Simulation summary

formula; symmetry; case; theory; remark; result
Rh2Pd7; P-31m; (10-10) surface, 4.1 Å film; DFT-r2SCAN; -; DOS within ~0.2 eV of EF 2.124 states/eV per atom
Co1 Hf1 Ru1 Sc1; No. 216; -; DFT-r2SCAN; -; "DOS within ~0.2 eV of EF 0.354 states/eV per atom; average Fermi velocity 3.852 10⁵ m/s"
Cr1 Hf2 In1(110) surface; No. 123; 4.6 Å thin film; DFT-PBEsol; doubtful; DOS within ~0.2 eV of EF 1.003 states/eV per atom
C3 Ge2 Si4 Sn1; No. 44; ultrathin sheet, number of layers: 2; DFT (LDA); doubtful: differences from other cells or methods may come from unequal k-meshes, smearings or other settings; DOS within ~0.2 eV of EF 0.170 states/eV per atom
Sb1 Ta1 Ti1(001) surface; No. 139; 21.4 Å thin film; DFT-HSE06; -; DOS within ~0.2 eV of EF 0.548 states/eV per atom
Y5PdAl4; P4/mmm; (110) surface, 7.5 Å film; DFT-HSE06; -; DOS within ~0.2 eV of EF 0.768 states/eV per atom
Ba1 Ge1 Rh1 Sr1; No. 160; -; mBEEF; -; DOS within ~0.2 eV of EF 0.985 states/eV per atom
As1 Au1 Sr1; No. 109; -; HSE03; -; DOS within ~0.2 eV of EF 0.146 states/eV per atom
RuPt5; P4/mmm; (110) surface, 3.9 Å film; DFT-r2SCAN; doubtful; DOS within ~0.2 eV of EF 1.365 states/eV per atom
Co1 Ni2 Pt1; No. 139; -; optB86b-vdW; -; "DOS within ~0.2 eV of EF 1.323 states/eV per atom; average Fermi velocity 2.653 10⁵ m/s; spin polarisation near the Fermi level -66.88 %; highest spin magnetic moment among all atomic sites 1.733 μB"
Mg3Y3Pd2Au; P-62m; (10-10) surface, 19.3 Å film; r2SCAN+SOC; -; DOS within ~0.2 eV of EF 0.778 states/eV per atom
Al1 Ga2 Ta1(100) surface; No. 139; 15.2 Å thin film; MS-B86bl; -; DOS within ~0.2 eV of EF 0.341 states/eV per atom